Simulation summary

PET-OMAD-S (machine-learned potential) run on MoRu3 (P63/mmc), neutral Mo vacancy, 24-atom cell, Mo-rich finished: ΔEf = 3.97 eV